reactant complex of the gas-phase oxidative addition MoHCp(CO)2 + Si2H6 → MoH(SiH3)2Cp(CO)2, total electron spin 0 / ωB97X-D3(BJ) / H-Si Mayer bond order (additional bond between the two reactants): 0.24 / total Hirshfeld charge on the first reactant's atoms: 0.15 e